[r2SCAN+rVV10//rev-vdW-DF2] elementary step AlH(N(CH3)3)* → Al(N(CH3)3)* + H* over Mo(110) (remark: the same calculation in rev-vdW-DF2 missed its lab check): activation energy (E_a) relative to the adsorbed reactant state = 0.03 eV
[optB88-vdW//rev-vdW-DF2] surface reaction SiI2OC(CH3)(CHC(CH3)(O))(ads) → acac(ads) + SiI2(ads) on IrSi(011) with Si termination (lattice parameters b < a < c), acac: acetylacetonate (remark: the same calculation in rev-vdW-DF2 missed its lab check): activation energy (E_a) relative to the adsorbed reactant state = 1.16 eV
[RPBE//rev-vdW-DF2] reaction Ti(N(CH3)2)4* → Ti(N(CH3)2)3* + N(CH3)2* on Si-terminated C54-TiSi2(111) precovered with 8.8 Si per nm², 1.82 nm² cell (remark: the barrier may be far too high, as the path may not begin at the reactant's lowest pose; the search may have missed a lower arrangement of the layer; DFT didn't follow the whole path; the reactant is unbound in this method, so this means little): activation energy (E_a) relative to the adsorbed reactant state = 0.73 eV
[r2SCAN+rVV10//rev-vdW-DF2] elementary step Al(N(CH3)2)F* → N(CH3)2* + AlF* on Al3Ti(110) (Al termination) (remark: the same calculation in rev-vdW-DF2 missed its lab check): activation energy (E_a) relative to the adsorbed reactant state = 1.02 eV
[RPBE//rev-vdW-DF2] the reaction BC* → B* + C* on Ni-terminated δ-Ni2Si(100) (axes b < a < c): activation energy (E_a) relative to the adsorbed reactant state = 1.06 eV
[RPBE//rev-vdW-DF2] elementary step SiO* → O* + Si* on the Si-terminated NbSi2(10-12) slab (remark: the surface itself rearranges): activation energy (E_a) relative to the adsorbed reactant state = 0.42 eV, E_a,app (from the gas-phase reactant) = -1.70 eV
[rev-vdW-DF2] reaction Cu(acac)2* → Cu(CH3C(O)CHC(CH2)O)(acac)* + H* on Al-terminated θ-CuAl2(001) precovered with 5.5 C2H5 per nm², 1.83 nm² cell, acac: acetylacetonate (remark: this method missed its lab check on clean surfaces' barriers; the surface itself rearranges; it may split as it lands; the layer rearranges into a higher form than its reference, and a lower one may exist): activation energy (E_a) relative to the adsorbed reactant state = 1.14 eV
[optB88-vdW//rev-vdW-DF2] NH2NH(ads) → NH2N(ads) + H(ads) on the W(110) surface (remark: the same calculation in rev-vdW-DF2 missed its lab check): activation energy (E_a) relative to the adsorbed reactant state = 1.13 eV
[RPBE//rev-vdW-DF2] dissociation of MoO2(NH2)Cl2* into MoO2Cl2* and NH2* on Mo/N-terminated β-Mo2N(001): activation energy (E_a) relative to the adsorbed reactant state = 0.53 eV
[rev-vdW-DF2] CH3N(CH2)CH2CH2N(CH3)CH3* fragmentation step giving CH3N(CH3)CH2CH2NCH3* + CH2* on a NiSi(111) slab with an Ni/Si mixed termination (remark: this method missed its lab check): activation energy (E_a) relative to the adsorbed reactant state = 0.81 eV
[optB88-vdW//rev-vdW-DF2] the reaction CH2* → CH* + H* on Si-terminated NiSi2(111) (remark: the same calculation in rev-vdW-DF2 missed its lab check): activation energy (E_a) relative to the adsorbed reactant state = 1.55 eV
[optB88-vdW//rev-vdW-DF2] Al–Cl scission on Al/Co-terminated CoAl(110) (*Al(CH3CH(CH2)CH3)Cl → *Al(CH3CH(CH2)CH3) + *Cl) (remark: the same calculation in rev-vdW-DF2 missed its lab check): activation energy (E_a) relative to the adsorbed reactant state = 0.19 eV
[optB88-vdW//rev-vdW-DF2] reaction cyclo[CH(O)CHCHCHCH]* → (Cp)* + O* on Rh(111) precovered with 9.9 O per nm², 1.01 nm² cell (remark: the same calculation in rev-vdW-DF2 missed its lab check on clean surfaces' barriers; the layer rearranges into a higher form than its reference, and a lower one may exist; the search may have missed a lower arrangement of the layer): activation energy (E_a) relative to the adsorbed reactant state = 1.22 eV, E_a of the reverse step, with the products adsorbed apart as the reference = 1.39 eV, ΔE_a,app (covered − clean), with gas-phase reference states = 2.59 eV
[optB88-vdW//rev-vdW-DF2] dissociation of adsorbed NH into adsorbed H and N on Ni(111) (remark: the same calculation in rev-vdW-DF2 missed its lab check): activation energy (E_a) relative to the adsorbed reactant state = 1.43 eV
[RPBE//rev-vdW-DF2] the reaction CH3N* → CH3* + N* on Ru(0001): activation energy (E_a) relative to the adsorbed reactant state = 1.52 eV
[optB88-vdW//rev-vdW-DF2] reaction cyclo[CH2CH2CH2CH2CHCH]* → cyclo[CH2CH2CH2CHCHCH]* + H* on Si-terminated TiSi(210) (axes b < c < a) (remark: the same calculation in rev-vdW-DF2 missed its lab check): activation energy (E_a) relative to the adsorbed reactant state = 0.76 eV, E_a,app (from the gas-phase reactant) = -0.14 eV
[RPBE//rev-vdW-DF2] the reaction SiIN(C(CH3)(NCH3))(CH3)* → Me-amd* + SiI* on Si-terminated MnP-type RhSi(011) (axes b < a < c), Me-amd: N,N'-dimethylacetamidinate: activation energy (E_a) relative to the adsorbed reactant state = 0.66 eV
[RPBE//rev-vdW-DF2] CoHCl(ads) → CoCl(ads) + H(ads) on the Co(0001) surface: activation energy (E_a) relative to the adsorbed reactant state = 0.18 eV
[optB88-vdW//rev-vdW-DF2] loss of one CH3CH(CH2)CH3 ligand from Ta(CH3CH(CH2)CH3)Br4* to form TaBr4* and CH3CH(CH2)CH3* on aluminum-terminated Al3Ta(110) (remark: the same calculation in rev-vdW-DF2 missed its lab check; the barrier may be too low, as DFT didn't follow the whole path): activation energy (E_a) relative to the adsorbed reactant state = 0.11 eV
[rev-vdW-DF2] reaction CNH2* → NH2* + C* on Si-terminated hexagonal MoSi2(10-11) (remark: this method missed its lab check): activation energy (E_a) relative to the adsorbed reactant state = 1.32 eV
[r2SCAN+rVV10//rev-vdW-DF2] reaction Ti(N(CH3)2)(NH2)(Cp)* → Ti(HN(CH3)2)Cp(NH)* on N/Ti-terminated TiN(100) (remark: the same calculation in rev-vdW-DF2 missed its lab check; further bonds break past the saddle): activation energy (E_a) relative to the adsorbed reactant state = 1.80 eV
[rev-vdW-DF2] the reaction CH2OH* → CHOH* + H* on Co/Si-terminated CoSi(100) (remark: this method missed its lab check): activation energy (E_a) relative to the adsorbed reactant state = 0.47 eV
[r2SCAN+rVV10//rev-vdW-DF2] the reaction Ru(CH3CH(CH2)CH3)Cl3* → RuCl3* + CH3CH(CH2)CH3* on Al-terminated RuAl(100) (remark: the same calculation in rev-vdW-DF2 missed its lab check): activation energy (E_a) relative to the adsorbed reactant state = 1.48 eV
[optB88-vdW//rev-vdW-DF2] RuO3(OH)* → RuO4* + H* step on ruthenium/silicon-terminated CsCl-type RuSi(110) (remark: the same calculation in rev-vdW-DF2 missed its lab check): activation energy (E_a) relative to the adsorbed reactant state = 1.50 eV